Q: What does MS1 give for the (10-10) surface of rhombohedral Ni3Se2 in R32 (5.1 Å film)?
A: The WF is 4.82 eV.

Q: What does HSE06 give for a (100) thin film of Ta2WTiC4 (about 9 Å thick, with V for the outermost Ti)?
A: The WF is 3.71 eV.